Relaxed structures from a DFT study of atomic H adsorbed on Si-terminated tetragonal MoSi2(112) precovered with 14.5 O per nm²

They can include metastable forms and reference structures, such as a clean host or a free molecule. Learned potentials proposed many of the starting structures, and made any amorphous part.

A slab (HMo24O18Si60), relaxed in rev-vdW-DF2 with the first 48 atoms held:
103
Lattice="12.8556 0 0 -3.222 9.6417 0 0 0 22.5" pbc="T T F"
Si 3.178 3.18 6
Si 9.606 3.18 6
Si -0.039 6.394 6
Si 6.389 6.394 6
Si 3.172 9.608 6
Si 9.6 9.608 6
Si 5.609 2.397 6.673
Si 12.036 2.397 6.673
Si 2.392 5.611 6.673
Si 8.82 5.611 6.673
Si -0.825 8.825 6.673
Si 5.603 8.825 6.673
Mo 1.581 1.583 7.321
Mo 8.009 1.583 7.321
Mo 4.793 4.797 7.321
Mo 11.22 4.797 7.321
Mo 1.576 8.011 7.321
Mo 8.004 8.011 7.321
Si 3.982 0.769 7.968
Si 10.41 0.769 7.968
Si 0.765 3.983 7.968
Si 7.193 3.983 7.968
Si 3.977 7.197 7.968
Si 10.404 7.197 7.968
Si 3.196 3.199 8.641
Si 9.624 3.199 8.641
Si -0.02 6.413 8.641
Si 6.407 6.413 8.641
Si 3.191 9.627 8.641
Si 9.619 9.627 8.641
Mo 5.597 2.385 9.289
Mo 12.024 2.385 9.289
Mo 2.38 5.599 9.289
Mo 8.808 5.599 9.289
Mo -0.836 8.813 9.289
Mo 5.591 8.813 9.289
Si 1.57 1.571 9.937
Si 7.997 1.571 9.937
Si 4.781 4.785 9.937
Si 11.209 4.785 9.937
Si 1.564 7.999 9.937
Si 7.992 7.999 9.937
Si 4 0.787 10.609
Si 10.428 0.787 10.609
Si 0.784 4.001 10.609
Si 7.212 4.001 10.609
Si 3.995 7.215 10.609
Si 10.423 7.215 10.609
Mo 9.62 3.217 11.197
Mo -0.017 6.415 11.202
Mo 6.414 6.402 11.203
Mo 3.178 9.618 11.215
Mo 9.606 9.637 11.174
Mo 3.198 3.186 11.317
Si -0.864 8.813 11.886
Si 5.614 2.291 12.027
Si 2.336 5.625 11.987
Si 5.645 8.753 12.018
Si 11.985 2.365 12.081
Si 8.851 5.658 12.097
Si 1.574 1.611 12.506
Si 8.105 1.7 12.474
Si -1.558 4.912 12.511
Si 4.872 4.859 12.516
Si 8.099 8.144 12.53
Si 1.721 8.027 12.558
Mo 0.734 4.002 13.124
Mo 7.24 3.978 13.118
Mo 3.871 0.706 13.181
Mo 10.401 0.815 13.21
Mo 4.001 7.134 13.175
Mo -2.354 7.322 13.171
Si 3.757 3.053 14.076
H 2.863 1.695 14.366
Si 4.37 9.113 14.408
Si 8.053 5.708 14.646
O 2.514 4.039 14.677
O 7.896 7.358 14.688
O -2.46 8.972 14.73
O 0.267 9.133 14.718
O 10.366 2.668 14.848
O 6.587 0.678 14.887
Si 6.567 2.356 14.933
O -1.109 6.89 14.883
Si 12.258 0.321 15.049
Si -0.803 3.113 15.007
O 6.488 5.223 15.029
Si -0.072 5.546 15.011
Si 2.768 5.745 15.003
O 5.985 9.493 14.959
Si 8.886 3.444 15.053
O 4.974 2.806 15.232
Si 5.198 6.338 15.314
Si -0.964 8.528 15.644
O -0.125 1.767 15.707
O 9.142 5.015 15.675
O 1.317 6.144 15.694
Si 7.004 8.39 15.715
O 7.8 2.648 16.049
O -0.789 4.427 16.032
O 3.968 5.646 16.171
O 5.994 7.351 16.435
O 8.209 9.239 16.365
